Simulation summary

## Si, point defect Nbᵢ, charge +1, spin 1, about C3v symmetry, nucleus: Si with 4 Si at 2.33 to 2.36 Å, 4.82 Å from the atom with the most spin, mean of 3 alike
HSE06 hybrid DFT results
remark: sensitive to the k-mesh; the isotropic part lacks core polarization
isotropic ²⁹Si hyperfine coupling a: -16.3 MHz
axial ²⁹Si hyperfine coupling b (A∥ = a + 2b): -1.88 MHz